DFT results

Task: estimate the r2SCAN+rVV10 result for orthorhombic phosphonitrile chloride (PNCl2) (Pna21).
Answer: largest longitudinal piezoelectric stress coefficient 0.09 C/m², largest longitudinal piezoelectric strain coefficient 5.7 pC/N, largest longitudinal piezoelectric voltage coefficient 190.1 mV m/N, largest piezoelectric shear coefficient 6.3 pC/N, hydrostatic piezoelectric coefficient 7.2 pC/N and largest coupling of a longitudinal thickness vibration 1.7 %

Q: What does r2SCAN give for SrSiF6 (Cmc21)?
A: The largest longitudinal piezoelectric stress coefficient is 0.50 C/m², the largest longitudinal piezoelectric strain coefficient is 8.6 pC/N, the largest longitudinal piezoelectric voltage coefficient is 128.4 mV m/N, the largest piezoelectric shear coefficient is 9.3 pC/N, the hydrostatic piezoelectric coefficient is 2.4 pC/N and the largest coupling of a longitudinal thickness vibration is 4.5 %.